CsCl-type TiZn: theory against experiment

Lattice constant a
- calculated, DFT (PBE): 3.145 Å
- calculated, DFT (PBEsol): 3.099 Å
- calculated, DFT (r2SCAN): 3.124 Å
- lab: 3.146 Å (B2 (CsCl type))